Calculated properties

When a Ga atom (bonded to 5 O; to 4 O without the defect; 2.15 Å from the defect) at an O vacancy (charge +2; the missing O was bonded to 1 In and 2 Ga; nearest metals Ga at 2.1 Å, Ga at 2.4 Å, Ga at 2.8 Å, In at 3.2 Å and Ga at 3.4 Å) in amorphous In-Ga mixed oxide with a molar In-to-Ga ratio of 1:2 is calculated with r²SCAN (remark: not checked against measurements; a learned potential made the glass; includes a lasting rearrangement of the glass; without the cell's charged background, about 0.2 eV higher per unit of positive charge; with the core hole its sign may differ), the initial-state contribution to the Ga 1s binding energy shift from the average over Ga atoms in the defect-free film is 0.18 eV and the Ga 1s binding energy shift in the initial-state approximation, relative to the same atom without the defect is 0.16 eV.
We ran r²SCAN on a Ga atom (bonded to 5 O; 3.65 Å from the defect) at an O vacancy holding one H (charge +1; as H on metal; the missing O was bonded to 3 Ga; nearest metals Ga at 1.6 Å, Ga at 1.9 Å, Ga at 2.3 Å, Ga at 3.2 Å and Ga at 3.6 Å) in amorphous Ga-Zn oxide (Ga:Zn = 5:1) (remark: not checked against measurements; a learned potential made the glass; includes a lasting rearrangement of the glass; without the cell's charged background, about 0.2 eV higher per unit of positive charge; with the core hole its sign may differ) and found that its initial-state contribution to the Ga 1s binding energy shift from the average over Ga atoms in the defect-free film is 0.14 eV and its Ga 1s binding energy shift in the initial-state approximation, relative to the same atom without the defect is 0.11 eV.
When a Ga atom (bonded to 4 O; to 5 O without the defect; 3.66 Å from the defect) at interstitial H (charge +1; as a hydroxyl; nearest metals Ga at 2.3 Å, In at 2.6 Å, In at 2.7 Å, In at 2.9 Å and In at 2.9 Å) in amorphous InGaZnO_x (In/Ga/Zn molar ratio 2/3/1) is calculated with r²SCAN (remark: not checked against measurements; a learned potential made the glass; without the cell's charged background, about 0.2 eV higher per unit of positive charge; with the core hole its sign may differ), the initial-state contribution to the Ga 1s binding energy shift from the average over Ga atoms in the defect-free film is 0.20 eV and the Ga 1s binding energy shift in the initial-state approximation, relative to the same atom without the defect is 0.08 eV.
We ran r²SCAN on a Ga atom (bonded to 4 O; 3.32 Å from the defect) at an O vacancy (charge 0; the missing O was bonded to 2 Ga and 1 Zn; nearest metals Zn at 1.3 Å, Ga at 1.5 Å, Ga at 2.9 Å, Ga at 3.2 Å and Ga at 3.3 Å) in amorphous InGaZnO_x (In/Ga/Zn molar ratio 1/4/1) (remark: not checked against measurements; a learned potential made the glass; with the core hole its sign may differ) and found that its initial-state contribution to the Ga 1s binding energy shift from the average over Ga atoms in the defect-free film is -0.18 eV and its Ga 1s binding energy shift in the initial-state approximation, relative to the same atom without the defect is 0.02 eV.
When a Ga atom (bonded to 4 O; 3.42 Å from the defect) at interstitial H (charge -1; as a hydroxyl; nearest metals Ga at 2.4 Å, In at 2.6 Å, Ga at 2.6 Å, Ga at 2.9 Å and In at 3.2 Å) in amorphous In-Ga mixed oxide with a molar In-to-Ga ratio of 1:5 is calculated with r²SCAN (remark: not checked against measurements; a learned potential made the glass; metals trap two of the electrons, and in HSE06 such forms are almost never as stable as charge +1; includes a lasting rearrangement of the glass; without the cell's charged background, about 0.2 eV higher per unit of positive charge; with the core hole its sign may differ), the initial-state contribution to the Ga 1s binding energy shift from the average over Ga atoms in the defect-free film is -0.23 eV and the Ga 1s binding energy shift in the initial-state approximation, relative to the same atom without the defect is 0.05 eV.
We ran r²SCAN on a Ga atom (bonded to 4 O; 2.84 Å from the defect) at an O vacancy holding two H (charge 0; as two H on metals; the missing O was bonded to 1 In, 1 Ga and 1 Zn; nearest metals Ga at 1.8 Å, Zn at 1.9 Å, In at 2.2 Å, Ga at 3.2 Å and Ga at 3.5 Å) in amorphous InGaZnO_x (In/Ga/Zn molar ratio 3/2/1) (remark: not checked against measurements; a learned potential made the glass; with the core hole its sign may differ) and found that its initial-state contribution to the Ga 1s binding energy shift from the average over Ga atoms in the defect-free film is 0.18 eV and its Ga 1s binding energy shift in the initial-state approximation, relative to the same atom without the defect is -0.10 eV.
We ran r²SCAN on a Ga atom (bonded to 4 O; to 5 O without the defect; 2.07 Å from the defect) at an O vacancy with two H 2.2 and 4.7 Å away (charge +2; as one H on metal and a hydroxyl; the missing O was bonded to 2 In, 1 Ga and 1 Zn; the metals nearest to the vacant site are Zn at 2.0 Å, Ga at 2.1 Å, In at 2.5 Å, In at 2.9 Å and Ga at 3.2 Å) in amorphous InGaZnO_x (In/Ga/Zn molar ratio 1/2/1) (remark: not checked against measurements; a learned potential made the glass; without the cell's charged background, about 0.2 eV higher per unit of positive charge; with the core hole its sign may differ) and found that its initial-state contribution to the Ga 1s binding energy shift from the average over Ga atoms in the defect-free film is 0.35 eV and its Ga 1s binding energy shift in the initial-state approximation, relative to the same atom without the defect is 0.10 eV.
When a Ga atom (neighbours O at 1.81, 1.84, 1.88 and 1.89 Å; nearest metal Ga at 3.18 Å; 2.4 Å from the defect) at interstitial H (charge +1; as a hydroxyl; nearest metals Ga at 2.4 Å, Ga at 2.7 Å, In at 2.8 Å, In at 2.8 Å and In at 2.8 Å) in amorphous In-Ga mixed oxide with a molar In-to-Ga ratio of 1:1 is calculated with r²SCAN (remark: not checked against measurements; a learned potential made the glass; without the cell's charged background, about 0.2 eV higher per unit of positive charge; with the core hole its sign may differ), the initial-state contribution to the Ga 1s binding energy shift from the average over Ga atoms in the defect-free film is 0.43 eV and the Ga 1s binding energy shift in the initial-state approximation, relative to the same atom without the defect is 0.34 eV.
We ran r²SCAN on a Ga atom (bonded to 4 O; 3.39 Å from the defect) at interstitial H (charge -1; as a hydroxyl; nearest metals Zn at 2.3 Å, Ga at 2.5 Å, Ga at 3.1 Å, Zn at 3.4 Å and Ga at 3.4 Å) in amorphous Ga-Zn mixed oxide with a molar Ga-to-Zn ratio of 2:1 (remark: not checked against measurements; a learned potential made the glass; metals trap two of the electrons; without the cell's charged background, about 0.2 eV higher per unit of positive charge; with the core hole its sign may differ) and found that its initial-state contribution to the Ga 1s binding energy shift from the average over Ga atoms in the defect-free film is -0.09 eV and its Ga 1s binding energy shift in the initial-state approximation, relative to the same atom without the defect is -0.02 eV.
When a Ga atom (bonded to 5 O; 3.97 Å from the defect) at an O vacancy (charge +2; the missing O was bonded to 2 Ga and 1 Zn; nearest metals Zn at 2.1 Å, Ga at 2.4 Å, Zn at 2.9 Å, Ga at 2.9 Å and In at 3.1 Å) in InGaZnO$_4$ with an amorphous structure is calculated with r²SCAN (remark: not checked against measurements; a learned potential made the glass; without the cell's charged background, about 0.2 eV higher per unit of positive charge; with the core hole its sign may differ), the initial-state contribution to the Ga 1s binding energy shift from the average over Ga atoms in the defect-free film is 0.17 eV and the Ga 1s binding energy shift in the initial-state approximation, relative to the same atom without the defect is 0.28 eV.
We ran r²SCAN on a Ga atom (bonded to 5 O; 3.78 Å from the defect) at interstitial H (charge +1; as a hydroxyl; nearest metals Ga at 2.4 Å, In at 2.6 Å, Ga at 2.7 Å, In at 2.7 Å and Ga at 2.8 Å) in amorphous In-Ga mixed oxide with a molar In-to-Ga ratio of 2:1 (remark: not checked against measurements; a learned potential made the glass; without the cell's charged background, about 0.2 eV higher per unit of positive charge; with the core hole its sign may differ) and found that its initial-state contribution to the Ga 1s binding energy shift from the average over Ga atoms in the defect-free film is -0.17 eV and its Ga 1s binding energy shift in the initial-state approximation, relative to the same atom without the defect is 0.01 eV.
We ran r²SCAN on a Ga atom (bonded to 5 O; to 4 O without the defect; 3.28 Å from the defect) at an O vacancy (charge 0; the missing O was bonded to 1 Ga and 3 Zn; nearest metals Zn at 1.7 Å, Zn at 1.7 Å, Zn at 1.9 Å, Ga at 2.1 Å and Ga at 3.3 Å) in amorphous InGaZnO_x (In/Ga/Zn molar ratio 1/3/6) (remark: not checked against measurements; a learned potential made the glass; with the core hole its sign may differ) and found that its initial-state contribution to the Ga 1s binding energy shift from the average over Ga atoms in the defect-free film is 0.22 eV and its Ga 1s binding energy shift in the initial-state approximation, relative to the same atom without the defect is 0.14 eV.
We ran r²SCAN on a Ga atom (bonded to 4 O; 3.54 Å from the defect) at an O vacancy (charge +2; the missing O was bonded to 2 In and 1 Ga; nearest metals Ga at 2.3 Å, In at 2.5 Å, In at 2.5 Å, Ga at 2.6 Å and In at 2.9 Å) in amorphous In-Ga mixed oxide with a molar In-to-Ga ratio of 3:1 (remark: not checked against measurements; a learned potential made the glass; without the cell's charged background, about 0.2 eV higher per unit of positive charge; with the core hole its sign may differ) and found that its initial-state contribution to the Ga 1s binding energy shift from the average over Ga atoms in the defect-free film is 0.11 eV and its Ga 1s binding energy shift in the initial-state approximation, relative to the same atom without the defect is -0.03 eV.
When a Ga atom (bonded to 4 O; 3.29 Å from the defect) at an O vacancy holding two H (charge 0; as two H on metals; the missing O was bonded to 4 Zn; nearest metals Zn at 2.0 Å, Zn at 2.1 Å, Zn at 2.4 Å, Zn at 2.8 Å and Zn at 2.9 Å) in amorphous Ga-Zn oxide (Ga:Zn = 1:5) is calculated with r²SCAN (remark: not checked against measurements; a learned potential made the glass; includes a lasting rearrangement of the glass; with the core hole its sign may differ), the initial-state contribution to the Ga 1s binding energy shift from the average over Ga atoms in the defect-free film is 0.26 eV and the Ga 1s binding energy shift in the initial-state approximation, relative to the same atom without the defect is 0.11 eV.
When a Ga atom (bonded to 4 O; 3.17 Å from the defect) at an O vacancy (charge 0; the missing O was bonded to 3 Ga; nearest metals Ga at 1.6 Å, Ga at 1.7 Å, Ga at 1.8 Å, Ga at 3.2 Å and Ga at 3.4 Å) in Ga$_2$O$_3$ with an amorphous structure is calculated with r²SCAN (remark: not checked against measurements; a learned potential made the glass; with the core hole its sign may differ), the initial-state contribution to the Ga 1s binding energy shift from the average over Ga atoms in the defect-free film is -0.10 eV and the Ga 1s binding energy shift in the initial-state approximation, relative to the same atom without the defect is 0.00 eV.
When a Ga atom (bonded to 4 O; 3.45 Å from the defect) at an O vacancy with one H 2.1 Å away (charge -1; as H on metal; the missing O was bonded to 2 In and 1 Ga; the metals nearest to the vacant site are Ga at 1.5 Å, In at 1.7 Å, In at 2.3 Å, Ga at 3.8 Å and In at 3.9 Å) in amorphous InGaZnO_x (In/Ga/Zn molar ratio 2/1/1) is calculated with r²SCAN (remark: not checked against measurements; a learned potential made the glass; metals trap two of the electrons, and in HSE06 such forms are almost never as stable as charge +1; without the cell's charged background, about 0.2 eV higher per unit of positive charge; with the core hole its sign may differ), the initial-state contribution to the Ga 1s binding energy shift from the average over Ga atoms in the defect-free film is 0.11 eV and the Ga 1s binding energy shift in the initial-state approximation, relative to the same atom without the defect is -0.02 eV.